Computed values

When ZrSiC₂ (space group P6₃mc) is calculated with DFT (PBEsol), the K_0 is 166 GPa.
When Sn₂Ge₅Si (space group Fmm2) is calculated with SevenNet-l3i5+D3(BJ) (machine-learned potential), the relative energy E_rel (reference: I4̄ ordering) is 2.875 meV/atom.
We ran r2SCAN meta-GGA on cubic titanium(IV) sulfide and found that its polycrystalline longitudinal sound velocity is 5.606 km s⁻¹, its polycrystalline transverse sound velocity is 3.286 km s⁻¹ and its Debye characteristic temperature from elastic data is 401.8 K. Experimentally, TiS2 (P-3m1) has a Debye temperature of 234 K (calorimetric, from T^3 term, counting one atom per mole, low-temperature heat capacity).
We ran DFT (PBEsol) on Ga₃P₂Sb (space group P3m1) (on the lattice of Ga3As2Sb) and found that its Hill shear modulus is 35.80 GPa, its Hill Young's modulus E_H is 85.57 GPa, its elastic stiffness constant C11 is 95.43 GPa, its elastic stiffness constant C12 is 25.92 GPa, its elastic stiffness constant C13 is 16.55 GPa and its elastic stiffness constant C33 is 112.2 GPa.
When W₃MoO₁₂ (space group R3̄) is calculated with DFT (PBE) (remark: doubtful), the m_e* is 0.23 m_0.
We ran vdW-DF-cx on a 2D slab of W₂S₃Se (+4% uniaxial strain along a shortest lattice vector, other dimensions held) (remark: doubtful) and found that its CBM depth below vacuum is 3.92 eV.
When LaIn₃ (space group Pm3̄m) (on the lattice of LuIn3) is calculated with PET-OMat-S (machine-learned potential) (remark: without LO-TO splitting), the highest optical phonon frequency at Γ is 166 1/cm.
When AgCuAl₄ (space group P4/mmm) is calculated with LAK, the calculated band gap is 0.00 eV.
We ran GW (G0W0@LDA) on Zn₃S₂Se (space group P3m1) and found that its calculated direct band gap is 2.289 eV.
We ran GFN1-xTB (tight binding) on PbSi₅N₈ (space group Pm) and found that its average volume per atom is 12.3 Å³/atom.
We ran PBE0@PBE on thortveitite-type yttrium pyrosilicate (+0.5% uniaxial strain along [010]) and found that its calculated band gap is 7.34 eV.
When SnSiO₄ (space group Cmmm) (+2.4% biaxial strain in the (001) plane, other dimensions held) is calculated with rigid-ion Morse (force field), the E_strained − E_unstrained is 20.66 meV/atom and the average in-plane stress (tensile positive) is 12.86 GPa.
We ran DFT (PBEsol) on AlB2-type tantalum diboride (remark: without LO-TO splitting) and found that its highest optical phonon frequency at Γ is 814 1/cm.
We ran DFT (PBE) on Hf2Ta3WC6 (space group Cm) (-1% biaxial strain in the (001) plane) and found that its density of states within about 0.4 eV of the Fermi energy is 0.319 states/eV per atom, its E_strained − E_unstrained is 4.519 meV/atom and its average in-plane stress (tensile positive) is -6.218 GPa.
When InScO3 (space group P3m1) is calculated with DFT-LDA, the mass density is 6.083 g/cm^3, the mean nearest-neighbour (NN) spacing is 2.098 Å, the lattice constant a is 3.346 Å, the cell parameter along the c axis is 5.849 Å and the average of the 8 shortest interatomic distances from the In site is 2.392 Å.
When Na₂Mg₂CSe (space group Pmm2) is calculated with PET-OMAD-S (machine-learned potential) (remark: without LO-TO splitting), the highest optical phonon frequency at Γ is 616 1/cm.